1. amorphous InGaZnO4 quenched at 270 K/ps, O atom (bonded to 1 Ga and 2 Zn at 1.84 to 1.92 Å), defect-free, quenched sample 1: HSE06 on r²SCAN geometries (remark: such values missed their lab check; a learned potential made the glass) electric quadrupole coupling constant C_Q of the O-17 nucleus 5.01 MHz
2. amorphous In-Zn oxide (In:Zn = 1:3), O atom (bonded to 1 In and 3 Zn; 3.97 Å from the defect) at interstitial H (charge +1; as a hydroxyl; nearest metals Zn at 2.4 Å, Zn at 2.4 Å, Zn at 2.5 Å, Zn at 2.9 Å and Zn at 2.9 Å): r2SCAN (remark: such values missed their lab check; a learned potential made the glass) electric quadrupole coupling constant C_Q of the O-17 nucleus 1.44 MHz, ηQ 0.88